First-principles data

Task: estimate the HSE06 hybrid DFT result for cubic GaRhRuTa (space group F-43m, No. 216).
Answer: calculated E_gap 0.00 eV